When Hf2Fe3Sn (space group P63/mmc, #194) is calculated with r2SCAN + spin-orbit coupling, the magneto-crystalline anisotropy energy density K_MCA is 1.54 MJ/m³ and the magnetocrystalline energy is 0.31 meV per magnetic atom.
When Mn4SbSe8 (space group R-3m) is calculated with r2SCAN + spin-orbit coupling, the magneto-crystalline anisotropy energy density K_MCA is -0.058 MJ/m³ and the magnetocrystalline energy is -0.028 meV per magnetic atom.
We ran r2SCAN + spin-orbit coupling on TaFeNiRh (space group Pmmm) and found that its magneto-crystalline anisotropy energy density K_MCA is 1.48 MJ/m³, its magnetocrystalline energy is 0.49 meV per magnetic atom, its anisotropy field is 9.0 T, its dimensionless magnetic hardness (κ) is 3.29 and its upper bound on (BH)_max is 34 kJ/m³.
We ran r2SCAN + spin-orbit coupling on Fe5Zn4 (space group I4/mmm, #139) and found that its magneto-crystalline anisotropy energy density K_MCA is 0.39 MJ/m³, its magnetocrystalline energy is 0.055 meV per magnetic atom, its anisotropy field is 0.73 T, its dimensionless magnetic hardness (κ) is 0.52 and its upper bound on (BH)_max is 363 kJ/m³.
We ran r2SCAN + spin-orbit coupling on Cr2Ni9Ge (space group P4/mmm, #123) and found that its magneto-crystalline anisotropy energy density K_MCA is 0.17 MJ/m³, its magnetocrystalline energy is 0.069 meV per magnetic atom, its anisotropy field is 0.85 T, its dimensionless magnetic hardness (κ) is 0.93 and its upper bound on (BH)_max is 49 kJ/m³.
We ran r2SCAN + spin-orbit coupling on Ti2VAl2 (space group Amm2, #38) and found that its magneto-crystalline anisotropy energy density K_MCA is 0.016 MJ/m³ and its magnetocrystalline energy is 0.0079 meV per magnetic atom.
When TaFeNi (space group Imma, #74) is calculated with r2SCAN + spin-orbit coupling, the magneto-crystalline anisotropy energy density K_MCA is 0.80 MJ/m³ and the magnetocrystalline energy is 0.20 meV per magnetic atom.
We ran r2SCAN + spin-orbit coupling on V3Pd5 (space group Cmmm) and found that its magneto-crystalline anisotropy energy density K_MCA is 0.34 MJ/m³ and its magnetocrystalline energy is 0.082 meV per magnetic atom.
We ran r2SCAN + spin-orbit coupling on FeNiAs (space group P4/nmm, #129) and found that its magneto-crystalline anisotropy energy density K_MCA is 0.036 MJ/m³ and its magnetocrystalline energy is 0.0086 meV per magnetic atom.
When MgMnAlS4 (space group Imma, #74) is calculated with r2SCAN + spin-orbit coupling, the magneto-crystalline anisotropy energy density K_MCA is 0.066 MJ/m³, the magnetocrystalline energy is 0.055 meV per magnetic atom, the anisotropy field is 0.48 T, the dimensionless magnetic hardness (κ) is 0.83 and the upper bound on (BH)_max is 24 kJ/m³.
We ran r2SCAN + spin-orbit coupling on Mn2AlSi (space group I4/mmm, #139) and found that its magneto-crystalline anisotropy energy density K_MCA is -0.0058 MJ/m³ and its magnetocrystalline energy is -0.0009 meV per magnetic atom.
When MnNiGa2 (space group P4/mmm, #123) is calculated with r2SCAN + spin-orbit coupling, the magneto-crystalline anisotropy energy density K_MCA is 0.46 MJ/m³, the magnetocrystalline energy is 0.15 meV per magnetic atom, the anisotropy field is 1.7 T, the dimensionless magnetic hardness (κ) is 1.10 and the upper bound on (BH)_max is 96 kJ/m³.
We ran r2SCAN + spin-orbit coupling on Y2Fe2Ga2C (space group C2/m) and found that its magneto-crystalline anisotropy energy density K_MCA is 0.80 MJ/m³.
We ran r2SCAN + spin-orbit coupling on pyrite-type MnSe2 (space group Pa-3, #205) and found that its magneto-crystalline anisotropy energy density K_MCA is 0.080 MJ/m³ and its magnetocrystalline energy is 0.033 meV per magnetic atom.
We ran r2SCAN + spin-orbit coupling on Hf2WFe5B2 (space group P4/mbm) and found that its magneto-crystalline anisotropy energy density K_MCA is 0.079 MJ/m³ and its magnetocrystalline energy is 0.057 meV per magnetic atom.
When V2Te3 (space group R-3c) is calculated with r2SCAN + spin-orbit coupling, the magneto-crystalline anisotropy energy density K_MCA is 4.96 MJ/m³, the magnetocrystalline energy is 1.9 meV per magnetic atom, the anisotropy field is 33 T, the dimensionless magnetic hardness (κ) is 6.63 and the upper bound on (BH)_max is 28 kJ/m³.
We ran r2SCAN + spin-orbit coupling on Fe3Rh2 (space group P4/mmm, #123) and found that its magneto-crystalline anisotropy energy density K_MCA is -0.19 MJ/m³ and its magnetocrystalline energy is -0.026 meV per magnetic atom.
We ran r2SCAN + spin-orbit coupling on MnCu4Zn15 (space group P4/mmm, #123) and found that its magneto-crystalline anisotropy energy density K_MCA is 0.030 MJ/m³ and its magnetocrystalline energy is 0.049 meV per magnetic atom.
We ran r2SCAN + spin-orbit coupling on La2Fe2Ga (space group Immm, #71) and found that its magneto-crystalline anisotropy energy density K_MCA is 0.21 MJ/m³ and its magnetocrystalline energy is 0.074 meV per magnetic atom.
We ran r2SCAN + spin-orbit coupling on SrNi2Ir (space group R-3m, #166) and found that its magneto-crystalline anisotropy energy density K_MCA is -8.34 MJ/m³ and its magnetocrystalline energy is -1.3 meV per magnetic atom.
We ran r2SCAN + spin-orbit coupling on Fe3Ni3Pd2 (space group Pmmm, #47) and found that its magneto-crystalline anisotropy energy density K_MCA is 0.41 MJ/m³, its magnetocrystalline energy is 0.042 meV per magnetic atom, its anisotropy field is 0.72 T, its dimensionless magnetic hardness (κ) is 0.50 and its upper bound on (BH)_max is 413 kJ/m³.
We ran r2SCAN + spin-orbit coupling on Zr2CoH5 (space group P4/ncc, #130) and found that its magneto-crystalline anisotropy energy density K_MCA is 0.077 MJ/m³, its magnetocrystalline energy is 0.032 meV per magnetic atom and its anisotropy field is 0.85 T.
We ran r2SCAN + spin-orbit coupling on Co5Ni2Rh (space group Pmmn, #59) and found that its magneto-crystalline anisotropy energy density K_MCA is 0.26 MJ/m³, its magnetocrystalline energy is 0.021 meV per magnetic atom, its anisotropy field is 0.43 T, its dimensionless magnetic hardness (κ) is 0.38 and its upper bound on (BH)_max is 374 kJ/m³.
We ran r2SCAN + spin-orbit coupling on Mn4Co8Ga3Si (space group R-3m) and found that its magneto-crystalline anisotropy energy density K_MCA is 0.0041 MJ/m³ and its magnetocrystalline energy is 0.0004 meV per magnetic atom.